First-principles data

I4/mcm Mo5Ge3(100) on Fm-3m Cu(100), fit 2 was studied in r2SCAN+rVV10, where its work of interfacial separation equals 2.54 J m-2, its closest atomic contact across the interface equals 2.48 Å and its contact potential difference Φ(Mo5Ge3) − Φ(Cu) equals -0.547 eV.
an orthorhombic Ru2Si (001)/tetragonal ZrAl3 (001) junction was studied in r2SCAN+rVV10, where its work of interfacial separation equals 3.75 J m-2, its closest atomic contact across the interface equals 2.36 Å and its contact potential difference Φ(Ru2Si) − Φ(ZrAl3) equals 0.416 eV.
a cubic ZrRu (100)/WC-type MoP (10-10) junction was studied in r2SCAN+rVV10, where its work of interfacial separation equals 4.94 J m-2, its closest atomic contact across the interface equals 2.62 Å and its contact potential difference Φ(ZrRu) − Φ(MoP) equals -1.19 eV.
Within r2SCAN+rVV10, a cubic TaN (100)/tetragonal BaTiO3 (100) junction (remark: this method failed a lab check: work of separation) is found to have a work of interfacial separation of 2.16 J m-2.
Within r2SCAN+rVV10, P-3m1 PtS2(0001) on Fd-3m ZnGa2O4(111) is found to have a work of interfacial separation of 0.818 J m-2, a closest atomic contact across the interface of 2.23 Å and a dipole-induced potential shift at the interface of -0.289 eV.
a cubic CaTe (100)/half-Heusler YPtSb (110) junction was studied in r2SCAN+rVV10, where its work of interfacial separation equals 0.681 J m-2, its closest atomic contact across the interface equals 3.01 Å and its dipole-induced potential shift at the interface equals -0.106 eV.
Within r2SCAN+rVV10, P63/m Si3N4(10-10) on Pnma Sb2S3(100) is found to have a work of interfacial separation of 0.941 J m-2, a closest atomic contact across the interface of 2.05 Å and a dipole-induced potential shift at the interface of 0.675 eV.
an orthorhombic Sr2Si (100)/zircon-type TaBO4 (110) junction was studied in r2SCAN+rVV10, where its work of interfacial separation equals 0.920 J m-2, its closest atomic contact across the interface equals 2.42 Å and its dipole-induced potential shift at the interface equals -2.26 eV.